ωB97M-V/SMD//B3LYP-D4 with no outer waters predicts that [Cu(C2H4N4)(H2O)2]⁺(aq) (T-shaped, singlet, ligand bound by 1 ring N, protonated at ring N; ligand, in any protonation state: 3-amino-1,2,4-triazole) has a Wiberg bond order between copper and the coordinated ring nitrogen of 0.28, a lowest Cu–OH2 Wiberg bond index of 0.05 and a WBI_max(Cu–OH₂) of 0.17.